First-principles data

Task: estimate the HSE06 ΔSCF on r2SCAN geometries result for a Ga atom (with a share of the trapped electrons; neighbours O at 1.86, 1.87 and 2.00 Å; nearest metal In at 2.77 Å; 1.63 Å from the defect) at an O vacancy (charge 0; the missing O was bonded to 1 In and 1 Ga; nearest metals In at 1.6 Å, Ga at 1.6 Å, In at 3.2 Å, Zn at 3.6 Å and Ga at 3.8 Å) in a-InGaZnO<sub>4</sub> at a low density of 4.75 g/cm³ (remark: not checked against measurements; a learned potential made the glass).
Answer: Ga 2p core-level binding energy shift relative to the Ga average in the defect-free film -0.07 eV